DFT results

crystal; case; method; remark; result
decomposition of adsorbed MoO(NH)(OH)Cl2 to adsorbed MoO(OH)Cl2 and NH over the Mo/N-terminated (001) surface of β-Mo2N; -; harmonic transition-state theory on RPBE//rev-vdW-DF2; "a lower path, on which other bonds change too, may exist; a much lower path may exist"; "log10 of the forward rate coefficient in s⁻¹ at 200 °C -3.7; log10 of the forward rate coefficient in s⁻¹ at 300 °C -0.6; log10 of the forward rate coefficient in s⁻¹ at 400 °C 1.6; log10 of the site-normalized backward rate constant in s⁻¹ at unit coverages, 300 °C -4.5"
loss of one H atom from adsorbed CH3C(CH3)OH to the Cu(111) surface, leaving CH3C(CH3)O* and H*; -; harmonic transition-state theory on rev-vdW-DF2; this method missed its lab check on barriers; "log10 of the forward rate coefficient in s⁻¹ at 200 °C 12.3; log10 of the forward rate coefficient in s⁻¹ at 300 °C 12.7; log10 of the forward rate coefficient in s⁻¹ at 400 °C 13.1; log10 of the site-normalized backward rate constant in s⁻¹ at unit coverages, 300 °C 5.6"
dissociation of Mo((CH3)3CN)2* into Mo((CH3)3CN)* and (CH3)3CN* on Mo(111); -; harmonic transition-state theory on r2SCAN+rVV10//rev-vdW-DF2; the same calculation in rev-vdW-DF2 missed its lab check on barriers; "log10 of the forward rate coefficient in s⁻¹ at 200 °C -1.1; log10 of the forward rate coefficient in s⁻¹ at 300 °C 1.4; log10 of the forward rate coefficient in s⁻¹ at 400 °C 3.1; log10 of the site-normalized backward rate constant in s⁻¹ at unit coverages, 300 °C 7.2"
the reaction CHC* → CH* + C* on Al-terminated RuAl(100); -; harmonic transition-state theory on optB88-vdW//rev-vdW-DF2; the same calculation in rev-vdW-DF2 missed its lab check on barriers; "log10 of the forward rate coefficient in s⁻¹ at 200 °C -5.2; log10 of the forward rate coefficient in s⁻¹ at 300 °C -2.1; log10 of the forward rate coefficient in s⁻¹ at 400 °C 0.1; log10 of the site-normalized backward rate constant in s⁻¹ at unit coverages, 300 °C 5.1"
dissociation step *CHCHC → *CHC + *CH on O/Rh(111) with 7.9 O atoms per nm² already on the surface; supercell area of 1.01 nm²; harmonic transition-state theory on RPBE//rev-vdW-DF2; "the layer rearranges into a higher form than its reference, and a lower one may exist; the search may have missed a lower arrangement of the layer"; "log10 of the forward rate coefficient in s⁻¹ at 200 °C -2.1; log10 of the forward rate coefficient in s⁻¹ at 300 °C 0.6; log10 of the forward rate coefficient in s⁻¹ at 400 °C 2.5; log10 of the site-normalized backward rate constant in s⁻¹ at unit coverages, 300 °C 3.6"
dissociation of adsorbed SiH2Cl2 into adsorbed SiH2Cl and adsorbed Cl on the Ru/Si-terminated (110) surface of CsCl-type RuSi; -; harmonic transition-state theory on RPBE//rev-vdW-DF2; it probably has a faster way to split; "log10 of the forward rate coefficient in s⁻¹ at 200 °C 2.2; log10 of the forward rate coefficient in s⁻¹ at 300 °C 4.1; log10 of the forward rate coefficient in s⁻¹ at 400 °C 5.3; log10 of the site-normalized backward rate constant in s⁻¹ at unit coverages, 300 °C 7.0; log10 of the reaction probability per gas-surface collision at 300 °C -5.9"
the reaction C2H2* → CHC* + H* on N/Ti-terminated TiN(100); -; harmonic transition-state theory on r2SCAN+rVV10//rev-vdW-DF2; the same calculation in rev-vdW-DF2 missed its lab check on barriers; "log10 of the forward rate coefficient in s⁻¹ at 200 °C 3.7; log10 of the forward rate coefficient in s⁻¹ at 300 °C 5.6; log10 of the forward rate coefficient in s⁻¹ at 400 °C 7.0; log10 of the site-normalized backward rate constant in s⁻¹ at unit coverages, 300 °C 5.5; log10 of the reaction probability per gas-surface collision at 300 °C -4.0"
loss of one F atom from adsorbed PF2O to the Ru(0001) surface, leaving PFO* and F*; -; harmonic transition-state theory on RPBE//rev-vdW-DF2; -; "log10 of the forward rate coefficient in s⁻¹ at 200 °C 3.8; log10 of the forward rate coefficient in s⁻¹ at 300 °C 5.5; log10 of the forward rate coefficient in s⁻¹ at 400 °C 6.6; log10 of the site-normalized backward rate constant in s⁻¹ at unit coverages, 300 °C 6.9"
reaction Ni(tmeda)Cl* → NiCl* + tmeda* on Ni/Si-terminated NiSi(111); tmeda: tetramethylethylenediamine; harmonic transition-state theory on r2SCAN+rVV10//rev-vdW-DF2; the same calculation in rev-vdW-DF2 missed its lab check on barriers; "log10 of the forward rate coefficient in s⁻¹ at 200 °C 7.2; log10 of the forward rate coefficient in s⁻¹ at 300 °C 8.4; log10 of the forward rate coefficient in s⁻¹ at 400 °C 9.2; log10 of the site-normalized backward rate constant in s⁻¹ at unit coverages, 300 °C 6.6"
reaction Si(CH3)(OC(CH3)(CHC(CH3)(O)))* → acac* + SiCH3* on Co(0001); acac: acetylacetonate; harmonic transition-state theory on RPBE//rev-vdW-DF2; -; "log10 of the forward rate coefficient in s⁻¹ at 200 °C 5.9; log10 of the forward rate coefficient in s⁻¹ at 300 °C 7.1; log10 of the forward rate coefficient in s⁻¹ at 400 °C 7.9; log10 of the site-normalized backward rate constant in s⁻¹ at unit coverages, 300 °C 7.3"
the reaction CH2C* → CHC* + H* on W(110); -; harmonic transition-state theory on rev-vdW-DF2; this method missed its lab check on barriers; "log10 of the forward rate coefficient in s⁻¹ at 200 °C 11.2; log10 of the forward rate coefficient in s⁻¹ at 300 °C 11.5; log10 of the forward rate coefficient in s⁻¹ at 400 °C 11.7; log10 of the site-normalized backward rate constant in s⁻¹ at unit coverages, 300 °C 1.3"
NO(a) → N(a) + O(a) dissociation step on the Si-terminated CoSi2(111) facet; -; harmonic transition-state theory on optB88-vdW//rev-vdW-DF2; the same calculation in rev-vdW-DF2 missed its lab check on barriers; "log10 of the forward rate coefficient in s⁻¹ at 200 °C 8.5; log10 of the forward rate coefficient in s⁻¹ at 300 °C 9.3; log10 of the forward rate coefficient in s⁻¹ at 400 °C 9.9"